First-principles data

According to r2SCAN+rVV10, the etch step (*O)2SiF2 + H(g) → (*O)SiHF2 + *O• (H• breaking the Si-O back bond, from the Si side) on amorphous SiO2 with 4.1 F per nm² (at a site with one Si that starts bonded to F at 1.56, F at 1.58, O at 1.60 and O at 1.61 Å, whose 1.60 Å bond breaks, 1.45 nm² cell) (remark: one patch of a glass that a learned potential made; one site of one small amorphous model; the surface is metastable, as it has a lower form) has a zero-point correction to the activation barrier (from the adsorbed state) of 0.10 eV, a zero-point correction to the transition-state energy (relative to the separated reactants) of 0.13 eV, a zero-point correction to the adsorption energy before reaction of 0.03 eV and a zero-point correction to the reaction energy (from the separated reactants to the product) of 0.17 eV.
At the r2SCAN+rVV10 level, the reaction GeH3* → GeH2* + H* (decomposition of an adsorbed fragment; the group's H moves to a surface Si atom that is three or more bonds from its site, and its Ge atom bonds to a surface Ge atom that is two bonds from its site) at the two atoms of one dimer (Si-GeH3 and Si-H) on otherwise clean Si(001)-2×1 with one Ge atom at the nearest like top-layer site not bonded to the site (2.36 nm² cell) (remark: a bare dimer is flat rather than buckled in some state; a structure isn't fully relaxed) shows a zero-point correction to the activation barrier of -0.11 eV.
According to r2SCAN+rVV10, the etch step F2(g) → F (on a further Si) + F (on its neighbour Si and the site's own Ge), with the surface's Si-Ge (the named bond) parted (the first reaction of F2 near the Ge-Si back bond of (*Si)2(*SiF)GeF; Ge in place of the reacting Si atom) on dimer-reconstructed Si(100)-(2×1) surface with each dimer atom capped by one F (1.18 nm² cell) has a zero-point correction to the activation barrier (from the adsorbed state) of -0.02 eV, a zero-point correction to the transition-state energy (relative to the separated reactants) of 0.00 eV, a zero-point correction to the adsorption energy before reaction of 0.02 eV and a zero-point correction to the reaction energy (from the separated reactants to the product) of 0.05 eV.
According to r2SCAN+rVV10, the etch step (*N)2SiF2 + HF(g) → (*N)SiF3 + *NH (HF breaking the Si-N back bond; once the site has reacted with 1 HF) on amorphous Si3N4 with 4.3 NH2 and 4.3 NH per nm² (at the Si that starts bonded to F at 1.59, F at 1.61, N at 1.73 and N at 1.75 Å, whose 1.73 Å bond breaks, 1.16 nm² cell) (remark: one patch of a glass that a learned potential made; one site of one small amorphous model; the surface is metastable, as it has a lower form) has a zero-point correction to the activation barrier (from the adsorbed state) of -0.03 eV, a zero-point correction to the transition-state energy (relative to the separated reactants) of 0.04 eV and a zero-point correction to the adsorption energy before reaction of 0.07 eV.
At the r2SCAN+rVV10 level, the etch step *Hf + *OH + HCl(g) + H2O(g) → *Hf-Cl + H2O(g) + H2O(g) (HCl turning OH into H2O, with H2O as the proton's relay) on aminated (001) monoclinic HfO2 covered by 3.8 bridging NH2 and 3.8 bridging OH per square nanometre (1.06 nm² cell) (remark: the surface is metastable, as it has a lower form) shows a zero-point correction to the activation barrier (from the adsorbed state) of -0.03 eV, a zero-point correction to the transition-state energy (relative to the separated reactants) of 0.12 eV and a zero-point correction to the co-adsorption energy of both molecules before reaction of 0.14 eV.
At the r2SCAN+rVV10 level, the reaction NMe2* + H* → HNMe2 (ligand's removal by adsorbed hydrogen; following HNMe2 → NMe2* + H*) on clean Rh(111) (0.99 nm² cell) (remark: r2SCAN+rVV10's magnetism here may be an artefact) shows a zero-point correction to the activation barrier of -0.10 eV and a zero-point correction to the reaction energy (to the separated products) of 0.15 eV.
According to r2SCAN+rVV10, the reaction SiH4(g) + H* → SiH3* + H2(g) (exchange with a surface group; the molecule's H atom bonds to the surface group's H atom, and the rest of the molecule stays on the surface) at a surface N atom on hydrogen-terminated GaN(000-1) surface (H on three top atoms in four, 1.05 nm² cell) has a zero-point correction to the activation barrier (from the adsorbed state) of -0.15 eV, a zero-point correction to the transition-state energy (relative to the separated reactants) of -0.08 eV, a zero-point correction to the adsorption energy before reaction of 0.06 eV and a zero-point correction to the reaction energy (from the separated reactants to the separated products) of -0.17 eV.
At the r2SCAN+rVV10 level, the reaction O-Zr(NMe2)3* + H2O → O-Zr(NMe2)2(OH)* + HNMe2 (co-reactant's ligand exchange; following O-H* + Zr(NMe2)4 → O-Zr(NMe2)3* + HNMe2; the grafted Zr is bonded to two O of the surface) on hydroxylated m-ZrO2(-111) with 4.5 bridging OH groups per nm² (1.33 nm² cell) shows a zero-point correction to the activation barrier (from the adsorbed state) of -0.10 eV, a zero-point correction to the transition-state energy (relative to the separated reactants) of 0.03 eV, a zero-point correction to the adsorption energy before reaction of 0.13 eV and a zero-point correction to the reaction energy (from the separated reactants to the separated products) of 0.06 eV.
According to r2SCAN+rVV10, the reaction SiHCl3(g) → SiHCl2* + Cl* (dissociative adsorption) at the two atoms of one dimer (bare Si and bare Si) on Si(001) 2×1 surface, H-terminated away from the reaction site, with one C atom in the nearest top-layer site of the same kind not bonded to the reaction site (2.36 nm² cell) has a zero-point correction to the activation barrier (from the adsorbed state) of -0.01 eV, a zero-point correction to the transition-state energy (relative to the separated reactants) of 0.00 eV, a zero-point correction to the adsorption energy before reaction of 0.01 eV and a zero-point correction to the reaction energy (from the separated reactants to the product) of 0.02 eV.
At the r2SCAN+rVV10 level, the reaction SiHCl3(g) → SiHCl2* + Cl* (dissociative adsorption; the two halves go to facing atoms of two dimer rows) at whichever two nearby dimer atoms give the lowest path (bare Ge and bare Ge) on clean Ge(001)-(2×1) under +1.5% biaxial strain (2.64 nm² cell) shows a zero-point correction to the activation barrier (from the adsorbed state) of -0.01 eV, a zero-point correction to the transition-state energy (relative to the separated reactants) of 0.00 eV, a zero-point correction to the adsorption energy before reaction of 0.01 eV and a zero-point correction to the reaction energy (from the separated reactants to the product) of 0.01 eV.
According to r2SCAN+rVV10, the reaction O-H* + SiMe3(NMe2) → O-SiMe3* + HNMe2 (first ligand exchange) on hydroxylated rutile SnO2(110) with 4.7 terminal OH and 4.7 bridging OH per nm² (1.29 nm² cell) (remark: sensitive to the slab's thickness; the saddle covers only a later part of the step) has a zero-point correction to the activation barrier (from the start of the path) of 0.03 eV and a zero-point correction to the transition-state energy (relative to the separated reactants) of 0.04 eV.